DFT results

| Formula | System | Method | Result |
|---|---|---|---|
| B2 TiRu | under uniaxial strain of +1% in the [001] direction | SevenNet-l3i5 (machine-learned potential) | energy difference ΔE with respect to the unstrained lattice 1.017 meV/atom; uniaxial stress σ (positive in tension) 2.208 GPa |
| Ga6Te3Se2S | 2D sheet, uniaxial strain of +1.5% parallel to the shortest primitive vector | PET-MAD-S 1.6 (machine-learned potential) | energy difference ΔE with respect to the unstrained lattice 1.441 meV/atom; σ2D (uniaxial, tensile positive) 0.928 N/m |